Calculated properties

[DFT (PBE)] GeSb2Se4SnTe [Cm]: V/N = 29.5 Å³ per atom
[PET-OMAD-S+D3(BJ) (machine-learned potential)] Al3InMg2O8 [Cm], biaxial ε∥ = -1.6%, (100) plane: V/N = 10.1 Å³ per atom
[DFT (PBE)] InLiO [P4/mmm], biaxial ε∥ = +1%, (001) plane: V/N = 14.1 Å³ per atom
[rigid-ion Morse (force field)] ordered Sn0.75Ge0.25O2 [C2/m], biaxial ε∥ = -3%, (001) plane: V/N = 10.9 Å³ per atom